DFT results

When orthorhombic InTeS [Cmcm] (under 4.5 GPa) is calculated with HISS, the lowest zone-centre optic mode frequency (negative when imaginary) is -41.30 cm⁻¹.

We ran PBEsol on MgCdO2 [R-3m] (+0.8% biaxial strain in the (0001) plane) and found that its lowest zone-centre optic mode frequency (negative when imaginary) is 153.9 cm⁻¹, its average lattice thermal conductivity at 300 K is 6.909 W/m-K, its κL (⊥ c, 300 K) is 7.197 W/m-K, its c-axis lattice thermal conductivity at 300 K is 6.332 W/m-K and its mean phonon thermal conductivity κph at 300 K, excluding phonon-isotope scattering is 7.061 W/m-K.

When tetragonal NbGe2 [I4/mmm] is calculated with HSE06, the C13 is 84.17 GPa, the C33 is 334.5 GPa, the C44 is 160.8 GPa, the Poisson's ratio (Hill) is 0.198, the longitudinal sound velocity vl (polycrystalline) is 6.246 km s⁻¹ and the aggregate shear-wave velocity VS is 3.834 km s⁻¹.

We ran PBEsol on Cs2CaH2F2 [I4/mmm] (at 1 GPa) (remark: without LO-TO splitting) and found that its highest-frequency Γ mode without LO–TO splitting is 964 cm⁻¹.

We ran rev-vdW-DF2 on rhombohedral Zr3C2 [R-3m] (remark: doubtful: it includes the strain energy of another functional's geometry) and found that its E_f is -0.8 eV per atom.

We ran PBEsol on rhombohedral GaSiP [R3m] and found that its lowest zone-centre optic mode frequency (negative when imaginary) is 70.34 cm⁻¹, its average lattice thermal conductivity at 300 K is 52.40 W/m-K, its κL (⊥ c, 300 K) is 56.95 W/m-K, its c-axis lattice thermal conductivity at 300 K is 43.29 W/m-K and its mean phonon thermal conductivity κph at 300 K, excluding phonon-isotope scattering is 54.65 W/m-K.

When CuNiP [F-43m] is calculated with r²SCAN (remark: without LO-TO splitting), the highest-frequency Γ mode without LO–TO splitting is 327 cm⁻¹.

We ran rVV10 on La3Tl3Se2STe3 [Cm] (remark: doubtful) and found that its average electron effective mass is 1.06 mₑ.